Simulation summary

V3SnN (Pm-3m) / HSE12s / density of states within about 0.2 eV of the Fermi energy: 0.747 states/eV per atom / Voigt–Reuss–Hill shear modulus: 81.29 GPa / isotropic Young's modulus in the Voigt–Reuss–Hill (VRH) scheme: 217.7 GPa / elastic stiffness constant C11: 368.7 GPa / elastic stiffness constant C12: 154.0 GPa / elastic stiffness constant C44: 67.41 GPa
LaSe2 (Immm) / BLYP / theoretical lowest direct band-gap energy E_dir: 1.410 eV
LaMg3 (P63/mmc) / mBEEF (remark: doubtful: it includes the strain energy of another functional's geometry) / formation enthalpy: -0.09 eV atom⁻¹; vs measured: LaMg3 (DO3, Fm-3m): formation enthalpy = -51.7 kJ/mol
Ti₂W (I4/mmm), biaxial ε∥ = +1.5%, (001) plane / SevenNet-0 (machine-learned potential) (remark: without LO-TO splitting) / highest-frequency Γ mode without LO–TO splitting: 251 cm⁻¹